Simulation summary

When Ca4GeSi (Cmmm) is calculated with r2SCAN, the E_form is -0.46 eV/atom.